gaseous Ir(SiH3)(CO)3, name: tricarbonyl(silyl)iridium by G0W0@ωB97X-D3(BJ)//ωB97X-D3(BJ) (remark: not checked against measurements) => negative of the energy of occupied level 7 relative to vacuum, counted from the highest, degenerate levels grouped 12.2 eV, negative of the energy of occupied level 8 relative to vacuum, counted from the highest, degenerate levels grouped 15.3 eV, negative of the energy of occupied level 9 relative to vacuum, counted from the highest, degenerate levels grouped 16.3 eV, negative of the energy of occupied level 10 relative to vacuum, counted from the highest, degenerate levels grouped 16.5 eV, negative of the energy of occupied level 11 relative to vacuum, counted from the highest, degenerate levels grouped 16.9 eV, negative of the energy of occupied level 12 relative to vacuum, counted from the highest, degenerate levels grouped 17.4 eV
gaseous BCl2(NCO), name: dichloro(isocyanato)borane by G0W0@ωB97X-D3(BJ)//ωB97X-D3(BJ) => negative of the energy of occupied level 7 relative to vacuum, counted from the highest, degenerate levels grouped 15.3 eV, negative of the energy of occupied level 8 relative to vacuum, counted from the highest, degenerate levels grouped 16.6 eV, negative of the energy of occupied level 9 relative to vacuum, counted from the highest, degenerate levels grouped 17.0 eV, negative of the energy of occupied level 10 relative to vacuum, counted from the highest, degenerate levels grouped 18.2 eV
gaseous n-C3F7OCF=CF2, name: perfluoro(propyl vinyl ether) by G0W0@ωB97X-D3(BJ)//ωB97X-D3(BJ) => negative of the energy of occupied level 7 relative to vacuum, counted from the highest, degenerate levels grouped 17.0 eV, negative of the energy of occupied level 8 relative to vacuum, counted from the highest, degenerate levels grouped 17.5 eV, negative of the energy of occupied level 9 relative to vacuum, counted from the highest, degenerate levels grouped 17.7 eV, negative of the energy of occupied level 10 relative to vacuum, counted from the highest, degenerate levels grouped 18.2 eV, negative of the energy of occupied level 11 relative to vacuum, counted from the highest, degenerate levels grouped 19.2 eV, negative of the energy of occupied level 12 relative to vacuum, counted from the highest, degenerate levels grouped 20.0 eV
gaseous Re(NH2), name: amidorhenium by G0W0@ωB97X-D3(BJ)//ωB97X-D3(BJ) (remark: not checked against measurements) => negative of the energy of occupied level 7 relative to vacuum, counted from the highest, degenerate levels grouped 13.9 eV, negative of the energy of occupied level 8 relative to vacuum, counted from the highest, degenerate levels grouped 14.2 eV, negative of the energy of occupied level 9 relative to vacuum, counted from the highest, degenerate levels grouped 16.7 eV, negative of the energy of occupied level 10 relative to vacuum, counted from the highest, degenerate levels grouped 26.2 eV